First-principles data

Within r²SCAN+rVV10, a free-standing HfO2 slab (parent phase: polar orthorhombic Pca21, orientation: (010), cation layers: 6) (polar axis c, at -1.5% biaxial strain, bare) (remark: not checked against measurements) is found to have a mean Bader charge of the cations in cation layer 1, counted inward from the surface and averaged over the two faces of 2.59 e, a mean Bader charge of the cations in cation layer 2, counted inward from the surface and averaged over the two faces of 2.64 e and a mean Bader charge of the cations in cation layer 3, counted inward from the surface and averaged over the two faces of 2.66 e.

Within r²SCAN+rVV10, a free-standing ZrO2 slab (parent phase: antipolar orthorhombic Pbca, orientation: (010), cation layers: 6) (indexed on a 10.1 × 5.3 × 5.1 Å cell, with 2 H2O taken up on each face per 51 Å² cell) (remark: not checked against measurements) is found to have a mean Bader charge of the cations in cation layer 1, counted inward from the surface and averaged over the two faces of 2.67 e, a mean Bader charge of the cations in cation layer 2, counted inward from the surface and averaged over the two faces of 2.68 e and a mean Bader charge of the cations in cation layer 3, counted inward from the surface and averaged over the two faces of 2.68 e.